Calculated properties

[PBEsol+D3] hexagonal AuNa2Sn3 (space group P6_3/mmc, hexagonal), neutral Au-on-Na antisite defect (6-fold site), 24-atom cell, from the pure elements (remark: doubtful: it includes the strain energy of another functional's geometry): defect formation energy = 1.4 eV
[HSE06] rhombohedral Al3CuIr2Ru2 (space group R-3m, rhombohedral), (10-10) surface, 6.1 Å film: work function = 4.7 eV
[HSE06] Ga3Al3P4As2 (space group Pm): theoretical widest gap near the Fermi level = 2.127 eV, theoretical gap between filled and empty levels = 2.127 eV
[PBEsol] rhombohedral Cl3LiMn (space group R-3, rhombohedral): elastic constant C44 = 13.94 GPa, highest zone-centre vibration of the computed cell = 272.8 cm⁻¹, largest spin moment on one atom = 4.417 μB, magnetocrystalline anisotropy (positive for an easy axis) = 0.001 meV/atom, magnetocrystalline anisotropy per volume (positive for an easy axis) = 0.012 MJ/m³, orbital moment of the most magnetic element = 0.003 μB
[HSE06] MgV2O2F8, neutral F vacancy (site 2 of 3) in a sheet, 26-atom cell (remark: doubtful): ionization energy = 7.3 eV
[MACE-MPA-0 (machine-learned potential)] trigonal Mo3Nb4W2 (space group P-3m1, trigonal) (remark: without LO-TO splitting): top optical phonon = 230 cm-1
[LDA] cubic AlCoHfRu (space group F-43m, cubic), Zn dopant on an Al site, 1 in 8 (remark: doubtful: it includes the strain energy of another functional's geometry): substitution energy = 1.3 eV
[BEEF-vdW] tetragonal Ba2Ge3InZn4 (space group P-4m2, tetragonal), neutral Zn vacancy (site 1 of 3), 30-atom cell: density of states within about 0.4 eV of the Fermi level = 0.344 states/eV per atom
[PET-OMat-S (machine-learned potential)] monoclinic Ag4La5 (space group C2/m, monoclinic), (010) surface, 8.0 Å film: surface energy = 0.7 J/m2
[HSE06] cubic InSnSr2 (space group Fm-3m, cubic), (110) surface, 11.3 Å film: work function = 3.0 eV
[optB86b-vdW] rhombohedral CHf2N (space group R3m, rhombohedral), Si dopant on a C site, 1 in 7: density of states within about 0.4 eV of the Fermi level = 0.322 states/eV per atom
[rev-vdW-DF2] cubic AgPdSc2 (space group Fm-3m, cubic), (110) surface, 7.0 Å film (remark: doubtful: it includes the strain energy of another functional's geometry): surface energy = 1.3 J/m2
[r²SCAN] tetragonal NbSi6W2 (space group I4/mmm, tetragonal), (110) surface, 9.1 Å film: surface energy = 2.3 J/m2
[r²SCAN] monoclinic Co2FeNRh (space group P2/m, monoclinic), C dopant on a N site, 1 in 6: lattice constant a = 3.745 Å, lattice constant b = 3.745 Å, lattice constant c = 3.884 Å, mean distance from the doped site to its 6 nearest neighbours = 1.897 Å, change in volume per atom = 0.273 %
[PBEsol] hexagonal BiLaNi (space group P6_3/mmc, hexagonal), Cd dopant on a Bi site, 1 in 12 (remark: doubtful: the cells may differ in a second way, such as a distortion that only some of them made, so their differences needn't come from the stated change): density of states within about 0.4 eV of the Fermi level = 0.620 states/eV per atom
[PBEsol] orthorhombic Ag11CuSbSn3 (space group Pmm2, orthorhombic), neutral native Ag interstitial, 32-atom cell: density of states within about 0.4 eV of the Fermi level = 0.252 states/eV per atom
[PET-MAD-S 1.6 (machine-learned potential)] orthorhombic As3Ga6P2Sb (space group Pmm2, orthorhombic), Cd dopant on a Ga site (site 1 of 4), 1 in 12: substitution energy = 0.9 eV
[LDA] AuAg4In (space group Cmmm), (100) surface, 8.2 Å film: work function = 4.5 eV
[HSEsol] tetragonal RhTi2 (space group I4/mmm, tetragonal): theoretical band gap = 0.0 eV; vs lab value: RhTi2 (phase not stated): band gap = 0 eV (a metal, no gap)
[HSE06] monoclinic Nb10Ti (space group C2/m, monoclinic), (001) surface, 18.5 Å film: density of states within about 0.2 eV of the Fermi level = 1.113 states/eV per atom
[TM] Nb3Se8W, neutral W-on-Nb antisite defect (site 3 of 3) in a sheet, 36-atom cell: density of states within about 0.4 eV of the Fermi level = 0.531 states/eV per atom
[HSE06] BaGdAuSe3 (space group Cmcm), neutral Se vacancy (next to 2 Au, 2 Ba and 2 Gd), 36-atom cell: net spin moment of the cell = 42 μB, largest spin moment on one atom = 6.874 μB
[PET-OMAD-S (machine-learned potential)] monoclinic magnesium tantalate (space group C2/m, monoclinic): shear modulus (Hill average) = 45.44 GPa, Young's modulus (Hill average) = 120.3 GPa, highest zone-centre vibration of the computed cell = 855.1 cm⁻¹, Poisson's ratio (Hill average) = 0.324, longitudinal speed of sound in a polycrystal = 4.922 km/s, transverse speed of sound in a polycrystal = 2.511 km/s
[vdW-DF-C09] cubic C2N4Si (space group Pn-3m, cubic), Pt dopant on a Si site, 1 in 8 (remark: doubtful: it includes the strain energy of another functional's geometry): substitution energy = 8.8 eV
[rVV10] monoclinic ordered Sn0.5Ge0.5Bi2Te4 (space group P2/m, monoclinic), freestanding sheet, 1 layer: mean electron mass = 0.10 m_e
[PBEsol+SOC] gamma-nickel, W on a lattice site, 3.7% W: density of states within about 0.4 eV of the Fermi level = 1.477 states/eV per atom, net spin moment of the cell = 11.43 μB, largest spin moment on one atom = 0.581 μB, largest orbital moment on one atom, in size = 0.044 μB
[LDA] cubic F6HgNaRb2 (space group Fm-3m, cubic), Ag dopant on a Hg site, 1 in 4 (remark: doubtful: it includes the strain energy of another functional's geometry): substitution energy = 0.5 eV
[HSE06+D3(BJ)] triclinic AgF12Ta2 (space group P-1, triclinic), freestanding sheet, 1 layer: density of states within about 0.2 eV of the Fermi level = 0.371 states/eV per atom
[HSE06] Au2InY, slab model of the (110) surface, about 7 Å thick, with Cu for the outermost Au: work function = 3.7 eV
[r²SCAN+SOC] tetragonal AuTe4Y5 (space group I4/m, tetragonal), (001) surface, 6.1 Å film (remark: doubtful: it includes the strain energy of another functional's geometry): surface energy = 0.5 J/m2
[PBEsol] tetragonal NbRh5Si (space group P4/mmm, tetragonal): density of states within about 0.4 eV of the Fermi level = 0.726 states/eV per atom
[MACE-MPA-0 (machine-learned potential)] Nb3Mo4 (space group R-3): elastic constant C44 = 126.0 GPa, Poisson's ratio (Hill average) = 0.366